Computed values

rhombohedral ordered In0.2Ga0.8Sb (space group No. 160) / PET-OMAD-S (machine-learned potential) (remark: without LO-TO splitting) / top zone-centre optical mode: 213 cm-1
Mo3S5Se (space group R3) / rVV10 / calculated direct band gap: 0.579 eV
rhombohedral Ba4N2HCl (space group No. 166) / r²SCAN / lowest optical phonon frequency at Γ (imaginary shown as negative): 25.71 cm-1 / orientationally averaged electronic relative permittivity εr,∞: 5.278 / orientationally averaged refractive index in the long-wavelength limit: 2.297
orthorhombic RhIr3Fe2Ta2 (space group No. 69) / r²SCAN / magnetic moment per atom: 0.66 Bohr magnetons per atom